We ran r²SCAN on LiHf2N3 (Immm) and found that its crystal density is 9.93 g/cm³, its energy relative to competing phases is -103 meV/atom and its cohesive energy (E_coh) is 6.56 eV/atom.
When GeLaMnO₅ (Pbam, no. 55) is calculated with r2SCAN+U, the crystal density is 5.87 g/cm³.
We ran r2SCAN+rVV10 on Al₂MgTe₄ (I4̄, no. 82) and found that its crystal density is 4.34 g/cm³, its energy relative to competing phases is -19 meV/atom and its cohesive energy (E_coh) is 3.45 eV/atom.
When AcNbO₄ (P2₁/c, no. 14) is calculated with r²SCAN, the crystal density is 6.66 g/cm³, the energy relative to competing phases is 67 meV/atom and the cohesive energy (E_coh) is 6.89 eV/atom.
We ran r2SCAN+rVV10 on Ag₆FNb₇S₁₃ (P6₃, no. 173) and found that its crystal density is 5.53 g/cm³, its energy relative to competing phases is 39 meV/atom and its cohesive energy (E_coh) is 5.00 eV/atom.
We ran r²SCAN on Co2Ni (Cmcm) and found that its crystal density is 9.24 g/cm³, its energy relative to competing phases is 15 meV/atom, its cohesive energy (E_coh) is 4.68 eV/atom and its Fermi-level density of states is 0.68 per eV per atom.
When Be₄Cu₂O₈Si (P4₂/mcm, no. 132) is calculated with r2SCAN+U, the crystal density is 4.11 g/cm³ and the energy relative to competing phases is 79 meV/atom.
When KMg₂S₂ScSe₂ (P3̄m1, no. 164) is calculated with r²SCAN, the crystal density is 3.02 g/cm³, the energy relative to competing phases is 57 meV/atom and the cohesive energy (E_coh) is 4.13 eV/atom.
We ran r2SCAN+rVV10 on BiLa₃Te₂ (P3̄m1, no. 164) and found that its crystal density is 7.03 g/cm³, its energy relative to competing phases is 7 meV/atom, its cohesive energy (E_coh) is 5.02 eV/atom and its Fermi-level density of states is 0.48 per eV per atom.
We ran r²SCAN on Au₂SnU (I4/mmm, no. 139) and found that its crystal density is 14.03 g/cm³, its energy relative to competing phases is -58 meV/atom, its cohesive energy (E_coh) is 4.33 eV/atom and its Fermi-level density of states is 0.42 per eV per atom.
When F₂O₁₁Se₆ (C2, no. 5) is calculated with r2SCAN+D4, the crystal density is 4.15 g/cm³ and the energy relative to competing phases is 14 meV/atom.
When Nb8Re2O7 (P4/mmm) is calculated with r²SCAN, the crystal density is 9.33 g/cm³, the energy relative to competing phases is 91 meV/atom, the cohesive energy (E_coh) is 6.88 eV/atom and the Fermi-level density of states is 0.44 per eV per atom.
When N₂NaW (R3̄m, no. 166) is calculated with rev-vdW-DF2, the crystal density is 8.73 g/cm³, the energy relative to competing phases is 63 meV/atom and the Fermi-level density of states is 0.50 per eV per atom.
We ran r²SCAN on S₄Si₇ (I4̄2m, no. 121) and found that its crystal density is 2.11 g/cm³, its energy relative to competing phases is 84 meV/atom and its cohesive energy (E_coh) is 4.38 eV/atom.
We ran rev-vdW-DF2 on K4Sr3Bi(CO3)4SF3 (Pmm2) and found that its crystal density is 3.38 g/cm³.
When TiTa5C6 (C2/m) is calculated with r²SCAN, the crystal density is 12.94 g/cm³, the energy relative to competing phases is 0 meV/atom, the cohesive energy (E_coh) is 8.29 eV/atom and the Fermi-level density of states is 0.31 per eV per atom.
When Mg₃₁NiO₃₂ (R3̄m, no. 166) is calculated with r2SCAN+U, the crystal density is 3.70 g/cm³ and the energy relative to competing phases is 2 meV/atom.
We ran r²SCAN on Al₂Dy₂NiO₁₁Sr₄ (C2/m, no. 12) (spin-restricted) and found that its crystal density is 6.40 g/cm³.
When La3TaV2O9 (P21/c) is calculated with r2SCAN+U, the crystal density is 7.21 g/cm³ and the energy relative to competing phases is -2 meV/atom.
When B₂C₄W₅ (P6₃/mmc, no. 194) is calculated with r²SCAN, the crystal density is 14.68 g/cm³, the energy relative to competing phases is 6 meV/atom, the cohesive energy (E_coh) is 7.74 eV/atom and the Fermi-level density of states is 0.12 per eV per atom.
We ran r²SCAN on AsGeIn₂ (P4̄m2, no. 115) and found that its crystal density is 5.46 g/cm³, its energy relative to competing phases is 127 meV/atom, its cohesive energy (E_coh) is 2.96 eV/atom and its Fermi-level density of states is 0.29 per eV per atom.
We ran r²SCAN on RbZnCl3 (Cmcm) and found that its crystal density is 2.87 g/cm³, its energy relative to competing phases is 43 meV/atom and its cohesive energy (E_coh) is 2.95 eV/atom.
When H₂IrMg (P4/mmm, no. 123) is calculated with GGA-PBEsol, the crystal density is 9.78 g/cm³, the energy relative to competing phases is 133 meV/atom and the Fermi-level density of states is 0.15 per eV per atom.
When CrCs₂F₆K (Fm3̄m, no. 225) is calculated with r²SCAN, the crystal density is 4.31 g/cm³, the energy relative to competing phases is -46 meV/atom and the cohesive energy (E_coh) is 4.27 eV/atom.
We ran r²SCAN on Fe₃Rh₂Se₁₂Te (P2/m, no. 10) and found that its crystal density is 6.96 g/cm³, its energy relative to competing phases is 32 meV/atom and its cohesive energy (E_coh) is 3.51 eV/atom.
We ran r2SCAN+D4 on AgLiSe (R3̄m, no. 166) and found that its crystal density is 5.32 g/cm³, its energy relative to competing phases is 49 meV/atom and its Fermi-level density of states is 0.00 per eV per atom.
We ran r2SCAN+U+rVV10 on BeCo₂O₄ (P6₃mc, no. 186) and found that its crystal density is 5.63 g/cm³ and its energy relative to competing phases is 8 meV/atom.
When Mo2Os7C (P-6m2) is calculated with r²SCAN, the crystal density is 18.95 g/cm³, the energy relative to competing phases is 82 meV/atom, the cohesive energy (E_coh) is 7.55 eV/atom and the Fermi-level density of states is 0.56 per eV per atom.
When AsS₃Sc (Pnma, no. 62) is calculated with r2SCAN+rVV10, the crystal density is 3.21 g/cm³, the energy relative to competing phases is 47 meV/atom and the cohesive energy (E_coh) is 4.45 eV/atom.
We ran r2SCAN+rVV10 on GeIRb₂S₄Sb (P2₁, no. 4) and found that its crystal density is 3.62 g/cm³, its energy relative to competing phases is 15 meV/atom and its cohesive energy (E_coh) is 3.39 eV/atom.
When Se₂Sn₃Ta (P6₃/mmc, no. 194) is calculated with rev-vdW-DF2, the crystal density is 7.64 g/cm³, the energy relative to competing phases is 29 meV/atom and the Fermi-level density of states is 0.52 per eV per atom.
We ran r²SCAN on Ag₂NbO₆Sb (R3, no. 146) and found that its crystal density is 6.38 g/cm³, its energy relative to competing phases is 54 meV/atom and its cohesive energy (E_coh) is 4.72 eV/atom.